DFT results

compound; symmetry; theory; ρ × λ (worst axis) [×10⁻¹⁶ Ω m²]
SrCuSi; P6_3/mmc, #194; r2SCAN meta-GGA; 155